First-principles data

PET-MAD-S 1.6 (machine-learned potential) gives Nb6C3N (space group R3) a shear modulus (Hill average) of 114.0 GPa, a Young's modulus (Hill average) of 292.6 GPa, an elastic constant C11 of 365.6 GPa, an elastic constant C12 of 141.8 GPa, an elastic constant C13 of 164.3 GPa and an elastic constant C33 of 353.8 GPa.
MACE-MPA-0 (machine-learned potential) gives tetragonal Hf-Nb-Ga compound Hf4NbGa3 (space group I4/mmm) a shear modulus (Hill average) of 36.25 GPa, a Young's modulus (Hill average) of 100.1 GPa, an elastic constant C11 of 195.5 GPa, an elastic constant C12 of 85.70 GPa, an elastic constant C13 of 130.3 GPa and an elastic constant C33 of 194.9 GPa.
SevenNet-0 (machine-learned potential) predicts that tetragonal Hf2ZrSiSe8 (space group P-42m) has a shear modulus (Hill average) of 18.74 GPa, a Young's modulus (Hill average) of 52.59 GPa, an elastic constant C11 of 118.0 GPa, an elastic constant C12 of 77.97 GPa, an elastic constant C13 of 74.32 GPa and an elastic constant C33 of 123.8 GPa.
MACE-MPA-0 (machine-learned potential) gives cubic Au-Cu compound Au3Cu (space group Pm-3m) a shear modulus (Hill average) of 28.47 GPa, a Young's modulus (Hill average) of 79.77 GPa, an elastic constant C11 of 158.8 GPa, an elastic constant C12 of 121.6 GPa, an elastic constant C44 of 37.91 GPa and a Poisson's ratio (Hill average) of 0.401.
r²SCAN gives CsRbLa2O4 (space group P-6m2) a shear modulus (Hill average) of 32.69 GPa, a Young's modulus (Hill average) of 85.03 GPa, an elastic constant C11 of 154.3 GPa, an elastic constant C12 of 58.58 GPa and an elastic constant C13 of 31.52 GPa.
PET-OMat-S (machine-learned potential) gives TiFe3Tl2 (space group P4/mmm) a shear modulus (Hill average) of 23.22 GPa, a Young's modulus (Hill average) of 62.65 GPa, an elastic constant C11 of 111.1 GPa, an elastic constant C12 of 76.35 GPa, an elastic constant C13 of 56.40 GPa and an elastic constant C33 of 66.44 GPa.
PET-OMat-S (machine-learned potential) gives hexagonal niobium manganese carbide (NbMnC) (space group P-62m) a shear modulus (Hill average) of 165.5 GPa, a Young's modulus (Hill average) of 417.6 GPa, an elastic constant C11 of 501.1 GPa, an elastic constant C12 of 176.0 GPa, an elastic constant C13 of 205.7 GPa and an elastic constant C33 of 449.2 GPa.
MACE-MPA-0 (machine-learned potential) gives orthorhombic Mn-Pd compound Mn3Pd (space group Imm2) a shear modulus (Hill average) of 48.91 GPa, a Young's modulus (Hill average) of 124.4 GPa, a Poisson's ratio (Hill average) of 0.272, a longitudinal speed of sound in a polycrystal of 4.348 km/s, a transverse speed of sound in a polycrystal of 2.433 km/s and an elastic Debye temperature of 337.6 K.
PET-MAD-S 1.6 (machine-learned potential) gives tetragonal yttrium gold antimonide (Y4Au3Sb) (space group I4/mmm) a shear modulus (Hill average) of 23.08 GPa, a Young's modulus (Hill average) of 62.86 GPa, an elastic constant C11 of 107.4 GPa, an elastic constant C12 of 59.66 GPa, an elastic constant C13 of 59.32 GPa and an elastic constant C33 of 111.3 GPa.
r²SCAN predicts that monoclinic CdZn3S3Se (space group Cm) (on the lattice of MgZn3S3Se) has a shear modulus (Hill average) of 26.95 GPa, a Young's modulus (Hill average) of 72.54 GPa, a Poisson's ratio (Hill average) of 0.346, a longitudinal speed of sound in a polycrystal of 4.894 km/s and a transverse speed of sound in a polycrystal of 2.376 km/s.
EAM (force field) predicts that tetragonal Ta-W compound Ta2W3 (space group I4/mmm) has a shear modulus (Hill average) of 113.7 GPa, a Young's modulus (Hill average) of 296.8 GPa, an elastic constant C11 of 380.9 GPa, an elastic constant C12 of 189.9 GPa, an elastic constant C13 of 189.8 GPa and an elastic constant C33 of 384.5 GPa. As measured, Ta0.4W0.6 (alloy, Im-3m) has a Young's modulus of 290 GPa (polycrystal, powder metallurgy, read from smoothed curve).
MEAM (force field) predicts that MoPt3 (space group Pmmn) has a shear modulus (Hill average) of 67.65 GPa, a Young's modulus (Hill average) of 186.6 GPa, a Poisson's ratio (Hill average) of 0.379, a longitudinal speed of sound in a polycrystal of 4.276 km/s, a transverse speed of sound in a polycrystal of 1.887 km/s and an elastic Debye temperature of 257.8 K.
EAM (force field) predicts that monoclinic Pt-Ag-Cu compound PtAgCu2 (space group P2/m) has a shear modulus (Hill average) of 42.49 GPa, a Young's modulus (Hill average) of 114.7 GPa, a Poisson's ratio (Hill average) of 0.350, a longitudinal speed of sound in a polycrystal of 3.750 km/s, a transverse speed of sound in a polycrystal of 1.802 km/s and an elastic Debye temperature of 252.4 K.
MACE-MPA-0 (machine-learned potential) gives orthorhombic Au-Cu compound Au7Cu (space group Fmmm) a shear modulus (Hill average) of 19.85 GPa, a Young's modulus (Hill average) of 56.76 GPa, a Poisson's ratio (Hill average) of 0.430, a longitudinal speed of sound in a polycrystal of 3.062 km/s, a transverse speed of sound in a polycrystal of 1.076 km/s and an elastic Debye temperature of 140.3 K.
PET-OMat-S (machine-learned potential) gives cubic cesium potassium tungsten bromide (CsKWBr6) (space group F-43m) a shear modulus (Hill average) of 3.63 GPa, a Young's modulus (Hill average) of 9.66 GPa, an elastic constant C11 of 12.84 GPa, an elastic constant C12 of 7.77 GPa, an elastic constant C44 of 4.62 GPa and a Poisson's ratio (Hill average) of 0.330.
PET-OMat-S (machine-learned potential) predicts that monoclinic Ti4Zr4CN (space group C2/m) has a shear modulus (Hill average) of 35.67 GPa, a Young's modulus (Hill average) of 96.75 GPa, a Poisson's ratio (Hill average) of 0.356, a longitudinal speed of sound in a polycrystal of 5.284 km/s, a transverse speed of sound in a polycrystal of 2.496 km/s and an elastic Debye temperature of 325.9 K.
PET-OMat-S (machine-learned potential) gives cubic silver cadmium fluoride (AgCdF3) (space group Pm-3m) a shear modulus (Hill average) of 11.84 GPa, a Young's modulus (Hill average) of 33.34 GPa, an elastic constant C11 of 111.4 GPa, an elastic constant C12 of 34.86 GPa, an elastic constant C44 of 3.88 GPa and a Poisson's ratio (Hill average) of 0.408.
PBEsol predicts that orthorhombic CaLaAgSSe2 (space group Cmcm) has a shear modulus (Hill average) of 21.21 GPa, a Young's modulus (Hill average) of 56.11 GPa, a Poisson's ratio (Hill average) of 0.323, a longitudinal speed of sound in a polycrystal of 3.849 km/s and a transverse speed of sound in a polycrystal of 1.969 km/s.
MACE-MPA-0 (machine-learned potential) predicts that W4C3 (space group R-3m) has a shear modulus (Hill average) of 103.5 GPa, a Young's modulus (Hill average) of 279.4 GPa, an elastic constant C11 of 438.4 GPa, an elastic constant C12 of 208.7 GPa, an elastic constant C13 of 261.2 GPa and an elastic constant C33 of 471.9 GPa.
r²SCAN gives triclinic Li4MnVAs3O12 (space group P1) a shear modulus (Hill average) of 36.22 GPa, a Young's modulus (Hill average) of 94.09 GPa, a largest spin moment on one atom of 4.335 μB, a Poisson's ratio (Hill average) of 0.299, a longitudinal speed of sound in a polycrystal of 5.931 km/s and a transverse speed of sound in a polycrystal of 3.178 km/s.
MACE-MPA-0 (machine-learned potential) predicts that orthorhombic Ni-Ag-Cu-Al compound Ni3AgCu2Al2 (space group Pmmm) has a shear modulus (Hill average) of 62.59 GPa, a Young's modulus (Hill average) of 164.9 GPa, a Poisson's ratio (Hill average) of 0.317, a longitudinal speed of sound in a polycrystal of 5.516 km/s, a transverse speed of sound in a polycrystal of 2.853 km/s and an elastic Debye temperature of 409.1 K.
r²SCAN predicts that cubic uranium monoarsenide (space group Fm-3m) (remark: doubtful) has a shear modulus (Hill average) of 34.53 GPa, a Young's modulus (Hill average) of 89.15 GPa and a Poisson's ratio (Hill average) of 0.291.
PET-OMat-S (machine-learned potential) predicts that rhombohedral molybdenum iron iridium germanide (MoFeIrGe) (space group R3m) has a shear modulus (Hill average) of 69.85 GPa, a Young's modulus (Hill average) of 186.9 GPa, an elastic constant C11 of 293.2 GPa, an elastic constant C12 of 146.8 GPa, an elastic constant C13 of 137.6 GPa and an elastic constant C33 of 300.9 GPa.
rev-vdW-DF2 predicts that monoclinic gold monosulfide (space group P2_1/c) has a shear modulus (Hill average) of 19.10 GPa, a Young's modulus (Hill average) of 50.95 GPa, a Poisson's ratio (Hill average) of 0.334, a longitudinal speed of sound in a polycrystal of 2.867 km/s and a transverse speed of sound in a polycrystal of 1.432 km/s.
MACE-MPA-0 (machine-learned potential) predicts that rhombohedral Sc3AlSe3S3 (space group R3) has a shear modulus (Hill average) of 33.91 GPa, a Young's modulus (Hill average) of 87.96 GPa, an elastic constant C11 of 112.9 GPa, an elastic constant C12 of 51.16 GPa, an elastic constant C13 of 50.51 GPa and an elastic constant C33 of 120.0 GPa.
PET-OMat-S (machine-learned potential) gives orthorhombic V-Fe compound V11Fe (space group Immm) a shear modulus (Hill average) of 26.76 GPa, a Young's modulus (Hill average) of 76.47 GPa, a Poisson's ratio (Hill average) of 0.429, a longitudinal speed of sound in a polycrystal of 5.744 km/s, a transverse speed of sound in a polycrystal of 2.026 km/s and an elastic Debye temperature of 290.9 K.
MACE-MPA-0 (machine-learned potential) gives trigonal palladium nickel silicide (PdNi6Si4) (space group P3m1) a shear modulus (Hill average) of 34.25 GPa, a Young's modulus (Hill average) of 96.02 GPa, an elastic constant C11 of 254.3 GPa, an elastic constant C12 of 180.3 GPa, an elastic constant C13 of 122.9 GPa and an elastic constant C33 of 172.3 GPa.
EAM (force field) predicts that orthorhombic Ti-Ta-Co-Pt compound TiTaCo4Pt2 (space group Pmm2) has a shear modulus (Hill average) of 63.18 GPa, a Young's modulus (Hill average) of 171.5 GPa, a Poisson's ratio (Hill average) of 0.357, a longitudinal speed of sound in a polycrystal of 4.660 km/s, a transverse speed of sound in a polycrystal of 2.195 km/s and an elastic Debye temperature of 308.7 K.
PET-MAD-S 1.6 (machine-learned potential) gives hexagonal K4Na2PBi (space group P-6m2) a shear modulus (Hill average) of 9.72 GPa, a Young's modulus (Hill average) of 23.98 GPa, an elastic constant C11 of 30.27 GPa, an elastic constant C12 of 10.80 GPa, an elastic constant C13 of 7.11 GPa and an elastic constant C33 of 25.47 GPa.
r²SCAN predicts that Cs2ThCl6 (space group Fm-3m) has a shear modulus (Hill average) of 5.09 GPa, a Young's modulus (Hill average) of 13.12 GPa, an elastic constant C11 of 15.79 GPa, an elastic constant C12 of 7.65 GPa and an elastic constant C44 of 5.91 GPa.
r²SCAN predicts that triclinic Zn3P2O8 (space group P-1) has a shear modulus (Hill average) of 40.49 GPa, a Young's modulus (Hill average) of 105.2 GPa, a Poisson's ratio (Hill average) of 0.299, a longitudinal speed of sound in a polycrystal of 5.658 km/s and a transverse speed of sound in a polycrystal of 3.030 km/s.
SevenNet-0 (machine-learned potential) gives rhombohedral Mg-Y-Ni compound MgY2Ni9 (space group R3m) a shear modulus (Hill average) of 50.81 GPa, a Young's modulus (Hill average) of 135.7 GPa, an elastic constant C11 of 208.7 GPa, an elastic constant C12 of 106.2 GPa, an elastic constant C13 of 96.46 GPa and an elastic constant C33 of 221.8 GPa.